amorphous phase of In-Ga-Zn-O with 1:3:2 cation stoichiometry, In atom (bonded to 5 O; 3.37 Å from the defect) at an O vacancy (charge 0; the missing O was bonded to 1 In and 2 Zn; nearest metals Zn at 1.8 Å, In at 1.8 Å, Zn at 1.8 Å, In at 3.4 Å and In at 3.4 Å) by DFT (r2SCAN) (remark: not checked against measurements; a learned potential made the glass; with the core hole its sign may differ) -> initial-state In 1s binding energy relative to the average for indium in the defect-free film 0.09 eV, In 1s binding energy shift in the initial-state approximation, relative to the same atom without the defect 0.05 eV
bare, unpassivated (-111) surface of the monoclinic polymorph of ZrO2, surface Zr atom (bonded to 6 O, and to I of the adsorbate; 1.4 Å below the adsorbate-free surface's top heavy atom; one of 4 alike) beside reacted TiI4 (split into I3Ti (on O and Zr) and I (on Zr)), surface coverage 0.75 nm⁻² by r2SCAN+rVV10 (remark: other products may be lower) -> shortest Zr–O bond 2.02 Å, longest Zr–O bond 2.24 Å, bond length between surface Zr and adsorbate I 3.19 Å